With SevenNet-l3i5 (machine-learned potential), we obtain for CsKMoOF$_{5}$ (Imm2) (-1% (010) biaxial strain) a volume of 21.2 Å³ per atom. With GGA-PBEsol, we obtain for MgSn$_{4}$Se$_{5}$ (I4/m) a lowest optical phonon at the zone centre (negative if imaginary) of 26.30 cm⁻¹.